Simulation summary

## gaseous CuCl(NH2)⁻, anion of: amidochlorocopper
ωB97M-V//ωB97X-D3(BJ) results
spin multiplicity of the lowest electronic state: 1

## low-density non-crystalline InGaZnO4 (mass density 5.53 g/cm³), Zn atom (bonded to 4 O; 2.50 Å from the defect) at interstitial H (charge +1; as a hydroxyl; nearest metals Zn at 2.5 Å, Ga at 2.5 Å, Zn at 2.5 Å, Ga at 2.7 Å and Zn at 3.0 Å)
LAK on r²SCAN geometries results
remark: such values missed their lab check; a learned potential made the glass; the sign means little, as η is near 1
⁶⁷Zn quadrupole coupling C_Q (eQV_zz/h): 26.4 MHz

## 4H-SiC, interstitial carbon (C_i), 4H polytype, charge -1, Cs symmetry, local vibrational mode: the 2nd highest of 4
r²SCAN results
kinetic energy distribution (KED) fraction for the C atom in the defect: 0.71
fraction of the mode's kinetic energy on a Si atom 1.77 Å from the defect's C atom: 0.09
fraction of the mode's kinetic energy on a Si atom 1.78 Å from the defect's C atom: 0.07
squared amplitude of the mode's normalized mass-weighted eigenvector on one C atom 1.43 Å from the defect's C: 0.03
angle of the mode eigenvector to the crystallographic c axis at the defect's carbon atom: 90 deg

## pristine W(110), reaction Hf(NMe2)4 → C8H23HfN4* + H* (by C-H scission; Hf(NMe2)4 = tetrakis(dimethylamido)hafnium) at a full inhibitor layer of HCOOH (bound by HCOOH → CHO2* + ½ H2; 7.4 per nm²), 1.48 nm² periodic slab, gas held at 10 Pa
transition-state theory on r²SCAN+rVV10 results
remark: not checked against measurements; the inhibitors move aside, over an unknown barrier; with estimated vibrations
Ea(from adsorbed state, 250 °C) in the Arrhenius rate law: 1.25 eV
base-10 logarithm of the Arrhenius A factor for reaction from the adsorbed precursor state in s⁻¹ at 250 °C: 13.1
log10 k_fwd (k_fwd in s⁻¹, adsorbed reactant) at 250 °C: 1.0
log10 of the reverse rate constant in s⁻¹ at 250 °C: 2.4
log10 of the probability of reaction per gas-surface collision at 250 °C: -10.2

## a-SiO2 (4.1 OH/nm²), tricarbonyl(trimethylenemethane)ruthenium adsorbed on a full inhibitor layer of acetic acid (bound by AcOH + OH* → C2H3O2* + H2O; 3.4 per nm²), lateral cell area: 1.45 nm²
transition-state theory on HSE06-D3(BJ)//r²SCAN+rVV10 results
remark: not checked against measurements; one patch of a glass that a learned potential made; the slab has a lower form; with estimated vibrations
activation energy of non-dissociative desorption at 250 °C (Arrhenius): 0.53 eV
150 °C rate constant for desorption as the intact molecule, as log10(k/s⁻¹): 11.2
250 °C rate constant for desorption as the intact molecule, as log10(k/s⁻¹): 12.4

## dissociation of adsorbed CH2CHC into CHCHC* and H* on Si-terminated t-MoSi2(112) (tetragonal)
optB88-vdW//rev-vdW-DF2 results
remark: not checked against measurements
reaction energy with each species adsorbed separately: 0.05 eV

## M-phase (P21/c) HfO2 (010) film with 6 layers of metal ions and vacuum on both sides, each face with 1 extra O in peroxide form per 26 Å² surface cell
one-shot HSE06 on r²SCAN+rVV10 orbitals and geometries results
remark: this method missed its lab check; the k-mesh can miss a band edge
mean bulk-based ionization potential (IP) of the top and bottom surfaces: 8.90 eV

## gas-phase reaction AlH2(OH) → AlH + H2O
transition-state theory on r²SCAN-D4//PBE0-D3(BJ) results
remark: not checked against measurements
log10 of the high-pressure-limit unimolecular rate constant k∞ in s⁻¹ at 200 °C: -19.0
log10 of the high-pressure-limit unimolecular rate constant k∞ in s⁻¹ at 300 °C: -13.3
log10 of the high-pressure-limit unimolecular rate constant k∞ in s⁻¹ at 400 °C: -9.2

## amorphous-phase In2O3, In atom (neighbours O at 2.13, 2.24, 2.24, 2.24 and 2.36 Å; H at 1.78 Å; nearest metal In at 3.16 Å; 1.78 Å from the defect) at an O vacancy holding two H (charge 0; as two H on metals; the missing O was bonded to 4 In; nearest metals In at 1.8 Å, In at 2.4 Å, In at 2.5 Å, In at 3.1 Å and In at 3.7 Å)
HSE06 ΔSCF on r²SCAN geometries results
remark: not checked against measurements; a learned potential made the glass
ΔEB(In 3d) with respect to the pristine-film In average: -0.35 eV

## bare Ir(111), Pt atom (in C8H13Pt; bonded to 4 C, and to 3 Ir of the surface) of the adsorbed product of the step Pt(MeCp)Me3 → Pt(MeCp)Me2* + Me*, coverage 0.98 per nm²
RPBE ΔSCF on r²SCAN+rVV10 geometries results
remark: not checked against measurements; the product may have lower forms; less sure for a transition metal in a compound
core-level Pt 4f7/2 binding-energy shift (relative to Pt bonded to 8 C in gaseous Pt(MeCp)Me3, after adding the adsorbate-free surface's work function): -1.38 eV

## reaction Rh(CH2CHCH2)(CO)* → Rh(CO)* + CH2CHCH2* on Si-terminated MnP-type RhSi(011) (axes b < a < c)
harmonic transition-state theory on r²SCAN+rVV10//rev-vdW-DF2 results
remark: the same calculation in rev-vdW-DF2 missed its lab check on barriers; only an estimate, as no saddle converged
log10(kf/s⁻¹) at 200 °C: 6.9
log10(kf/s⁻¹) at 300 °C: 7.9
log10(kf/s⁻¹) at 400 °C: 8.7
base-10 logarithm of the per-site reverse rate constant in s⁻¹ at 300 °C and unit coverages: 11.0

## surface reaction Hf(NH3)Cl2_ads → Hf(NH2)Cl2_ads + H_ads on HfN(100), Hf/N termination
rev-vdW-DF2 results
remark: the program warned about an electronic state; the barrier may be too low, as DFT didn't follow the whole path
N-H separation at the saddle point for the dissociating bond: 1.38 Å
magnitude of the TS imaginary frequency with the slab atoms held fixed: 1286 1/cm
net charge on the adsorbate at the saddle point (Bader partitioning): -0.42 e
ΔZPE‡ (forward): -0.17 eV

## bare Rh(111) surface, N atom (bonded to 2 C and Si, and to Rh of the surface) of intact adsorbed SiMe3(NMe2), surface concentration Γ = 1.01 nm⁻²
r²SCAN ΔSCF on r²SCAN+rVV10 geometries results
remark: its lab check passed, but had no case like this
N 1s core-electron binding energy (CEBE) from EF on a scale anchored to one measured line: 399.26 eV

## atomic H adsorbed on Al/Ni-terminated NiAl(110) precovered with 0.6 Ni(Cp) per nm², simulation cell of 1.64 nm² in the surface plane
r²SCAN+rVV10//rev-vdW-DF2 results
remark: the same calculation in rev-vdW-DF2 missed its lab check on clean surfaces; the clean surface's cell may differ in width
coverage-induced change in adsorption energy from the clean surface (positive if weaker): -0.04 eV

## Cu (Fm-3m), in hydrostatic tension
r²SCAN results
min. Cu-Cu distance at max. stress (neighbors defined at zero strain): 2.88 Å
maximum Cu-Cu distance at maximum stress among pairs that are neighbors at zero strain: 2.88 Å

## Pca2_1 HfO2(001) ferroelectric capacitor with Si-terminated MoSi2(001) electrodes under short-circuit boundary conditions, 8 cation planes thick, tetragonal MoSi2 strained to fit the film, abrupt single-domain model, polarization counted from cubic fluorite, at the interface that the polarization points away from
r²SCAN+rVV10 results
remark: not checked against measurements
film–electrode spacing, measured from the outermost cations to the first electrode plane: 2.71 Å
out-of-plane buckling of the electrode's atomic layer adjacent to the film: 0.32 Å
electrode Bader charge (half nearest the interface): 4.65 e/nm²
average atoms-in-molecules (AIM) charge q(O) of the film's outermost oxygen: -1.50 e
Δz_max of the film's O beyond its outermost cations: 1.72 Å

## aqueous F⁻ attack on cluster-modeled low-k organosilicate (Si(OH)2F-CH3) with Si-C bond rupture, associative attack at 1 molar etchant, with 3 more water molecules included explicitly
ωB97M-V/SMD//B3LYP-D4 results
remark: this method missed its lab check
largest free energy barrier at 25 °C measured from the reactants or any preceding minimum: 172.5 kJ/mol
log10 of the Eyring rate constant per bond (s⁻¹) at 25 °C and 1 M etchant: -17.4
log10 of the bimolecular Eyring rate constant per bond (L mol⁻¹ s⁻¹, 25 °C, dilute limit): -17.4

## wurtzite AlN (P63mc), C on N's site next to interstitial H, charge -1, spin 1/2, about Cs symmetry, nucleus: Al with 4 N at 1.90 to 1.93 Å and 1 H at 2.10 Å, 2.1 Å from the atom with the most spin, mean of 2 alike
DD-PBE0 on HSE06 geometries results
remark: this charge is never the stable one; the isotropic part lacks core polarization
a_iso(²⁷Al): -11.6 MHz
axial hyperfine coupling constant b of ²⁷Al with A∥ = a + 2b: 3.39 MHz

## gas-phase dissociative electron attachment e⁻ + Ni(CO)3(thf) → Ni(CO)2(thf)⁻ (as loosely held pieces) + CO, thf: tetrahydrofuran
B2GP-PLYP-D3(BJ)//ωB97X-D3(BJ) results
remark: not checked against measurements; the double hybrid and the other functionals disagree; spin-contaminated
thermochemical threshold Eth(0 K): 3.53 eV

## bare C54-phase TiSi2(001), surface Ti atom (bonded to 8 Si, and to P of the adsorbate; level with the adsorbate-free surface's top heavy atom) beside intact adsorbed PH3, surface concentration Γ = 0.64 nm⁻²
r²SCAN ΔSCF on r²SCAN+rVV10 geometries results
remark: its lab check passed, but had no case like this; the thin slab distorts; the surface is metastable, as it has a lower form; at best metastable, as a reacted form is lower
ΔEB(Ti 2p3/2) relative to the substrate line: 0.35 eV
initial-state part of BE(Ti 2p3/2) − BE(substrate Ti 2p3/2): 0.63 eV
final-state contribution to the Ti 2p3/2 core-level shift relative to the substrate peak: -0.28 eV

## Y5Ir2 (#15), r2SCAN-optimized geometry with lattice parameters b < c < a
PBEsol results
average Fermi velocity: 1.98 ×10⁵ m/s

## V_O in a-In-Ga-Zn-O (In:Ga:Zn = 3:1:2), sample average
DD-PBE0 + transition-state theory with r²SCAN prefactors results
remark: a learned potential made the glass; not checked against measurements
base-10 logarithm of the defect diffusivity in cm²/s at 100 °C in the +2 charge state: -20.8
base-10 logarithm of the defect diffusivity in cm²/s at 200 °C in the +2 charge state: -16.6
base-10 logarithm of the defect diffusivity in cm²/s at 300 °C in the +2 charge state: -13.9
base-10 logarithm of the defect diffusivity in cm²/s at 400 °C in the +2 charge state: -12.1

## amorphous In-Zn oxide (In:Zn = 1:5), O atom (neighbours Zn at 1.97 Å (which has 4 O), Zn at 1.97 Å (4 O), Zn at 1.98 Å (4 O), Zn at 2.02 Å (4 O); 2.38 Å from the defect) at interstitial H (charge 0; as H on metal; nearest metals Zn at 1.7 Å, Zn at 1.7 Å, Zn at 2.6 Å, Zn at 2.8 Å and Zn at 2.9 Å)
HSE06 on r²SCAN geometries results
remark: a learned potential made the glass; this form is never the stable one in HSE06
A_iso(¹⁷O): -45.5 MHz
¹⁷O hyperfine coupling Axx (smallest-magnitude principal value): -23.7 MHz
intermediate-magnitude principal value of the ¹⁷O hyperfine tensor: -23.9 MHz
largest-magnitude principal component of the oxygen-17 hyperfine interaction: -88.9 MHz

## aqueous cleavage of the Si-Si bond of Si(AsH2)(SiH3)(OH)-SiH3 (a cluster model of silicon with arsenic) by water, 3 additional explicit water molecules, pure water, direct pathway without an adduct
ωB97M-V/C-PCM//B3LYP-D4 results
remark: this method missed its lab check
G_rel of the reactant complex (RC) at 25 °C, with the infinitely separated reactants set to zero: 15.9 kJ/mol
Gibbs energy change ΔG at 25 °C on going from the separate reactants to the first transition state (in which Si–O forms, Si–Si breaks and H is transferred): 119.9 kJ/mol
relative Gibbs energy ΔG of the intermediate (bond cleaved, incoming group bound to the central atom, 25 °C, separated reactants as zero): 106.9 kJ/mol
Gibbs free energy change from the separated reactants to the product complex at 25 °C: -78.0 kJ/mol